* Hf2Fe7 [C2/m, no. 12], neutral Fe vacancy (site 3 of 3), hafnium-rich, 36 atoms/cell: SevenNet-l3i5 (machine-learned potential) formation energy 1.07 eV
* Hf3P [I-4]: DFT-PBEsol density of states within about 0.4 eV of the Fermi level 0.699 states/eV per atom
* CoPd3Ni3 [R3m, no. 160]: DFT-PBEsol magnetic moment 0.65 μB/atom
* Nb4Se7S [P3m1]: r2SCAN+D3(BJ) volume 21.6 Å³/atom
* BaIrCu (100) surface [C2/m, no. 12], 10.6 Å thick layer: DFT-r2SCAN work function 2.44 eV
* RbSnTe2S [P-1, no. 2]: DFT-PBEsol transverse speed of sound in a polycrystal 1.170 km/s, elastic Debye temperature 119.6 K
* Sn5Te6 [C2/m, no. 12], Te-site Se (site 1 of 2), 1/18 substitution: DFT (LDA) density of states within about 0.4 eV of the Fermi level 0.505 states/eV per atom
* ScIn2Ga3N6 [P3m1, no. 156], N-site C (next to 3 Ga and 1 Sc), 1/24 substitution: AM05 net spin moment of the cell 1 μB, largest spin moment on one atom 0.492 μB
* HfCu2Al (10-10) surface [P63/mmc, no. 194], 3.6 Å thick layer: HSE03 calculated band gap 0.00 eV
* ScHf6N8 [Fm-3m, no. 225], neutral Hf vacancy, calculated in a cell of 30 atoms: DFT-HSE06 density of states within about 0.4 eV of the Fermi level 0.076 states/eV per atom
* CuSiO3 [Pmma, no. 51]: GW (G₀W₀@HSE06) (remark: not the ground state) calculated gap between filled and empty levels 6.119 eV
* Ta2Ti3C5 (010) surface [Immm, no. 71], 4.4 Å thick layer: DFT-r2SCAN mean distance to the nearest neighbour 2.116 Å, distance between the film's outermost nuclei 2.289 Å, shortest distance between two atoms 2.062 Å